{"compound": "TiPtPd", "space_group": "P4/nmm", "method": "DFT-PBEsol", "V/N [Å³/atom]": 15.1}
{"compound": "ZrVN", "space_group": "P3m1", "method": "MACE-MPA-0 (machine-learned potential)", "C44 [GPa]": 16.06, "Poisson's ratio (Voigt–Reuss–Hill average)": 0.392, "polycrystalline longitudinal sound velocity [km s⁻¹]": 5.314, "transverse acoustic velocity vT in polycrystalline form [km s⁻¹]": 2.244, "θD from elastic constants [K]": 318.8}
{"compound": "Mg2Ni3Si Laves phase", "method": "DFT (LDA)", "lowest optical phonon frequency at Γ (imaginary shown as negative) [cm^-1]": 131.2}
{"compound": "L10 PdCu", "space_group": "P4/mmm", "method": "DFT-r2SCAN", "bulk elastic modulus [GPa]": 174}
{"compound": "Lu2Ni2Te", "space_group": "P-6m2", "method": "LDA+U+SOC", "electronic density of states near the Fermi level (within about 0.2 eV) [states/eV per atom]": 1.121}
{"compound": "PdNi2InSb", "space_group": "P3m1", "system": "at 7.5 GPa", "method": "DFT-HSE06", "remark": "without LO-TO splitting", "highest-frequency Γ mode without LO–TO splitting [cm^-1]": 297}
{"compound": "ordered Rb0.5K1.5NaSb", "space_group": "P3m1", "method": "LC-ωPBE", "lowest optical phonon frequency at Γ (imaginary shown as negative) [cm^-1]": 40.74}
{"compound": "LuNi", "space_group": "Pm-3m", "method": "r2SCAN+rVV10", "V/N [Å³/atom]": 17.3}